Simulation summary

At the PBEsol + Landauer transport level, the Σ57 (774)[1-10] symmetric tilt grain boundary in bcc Nb (remark: the same calculation in r2SCAN missed its lab check) shows a resistance–area product (RA) of 0.535 fΩ m², a mean reflection coefficient for electrons of 50.3 % and a Landauer conductance per unit area of 0.9397 ×10¹⁵ S/m².